{"formula": "Al3B4N7", "sg": "Cm, No. 8", "case": "P = 6 GPa", "xc": "GLLB-SC", "mean electron effective mass [m_e]": 0.61}
{"formula": "W3SeO12", "sg": "Pmm2, No. 25", "xc": "DFT (PBE)", "mean electron effective mass [m_e]": 0.70}
{"formula": "Cd3PbTe4", "sg": "R3m, No. 160", "xc": "DFT (PBEsol)", "mean electron effective mass [m_e]": 0.16}
{"formula": "α-MoTe2", "case": "P = 1 GPa", "xc": "LDA (VWN)", "mean electron effective mass [m_e]": 0.46}
{"formula": "PdK2F6", "sg": "Fm-3m, No. 225", "xc": "LDA (VWN)", "mean electron effective mass [m_e]": 1.96}
{"formula": "cubic K2SnBr6", "sg": "Fm-3m", "case": "-1.6% biaxial strain in the (001) plane", "xc": "DFT (PBEsol)", "mean electron effective mass [m_e]": 0.27}
{"formula": "Sn2ZrPb3O9", "sg": "Pmm2, No. 25", "case": "(001) in-plane biaxial strain of +0.5%", "xc": "DFT (PBEsol)", "mean electron effective mass [m_e]": 0.39}
{"formula": "ordered W0.5Mo0.5O3", "sg": "Amm2, No. 38", "case": "P = 4.5 GPa", "xc": "GLLB-SC", "remark": "doubtful", "mean electron effective mass [m_e]": 0.55}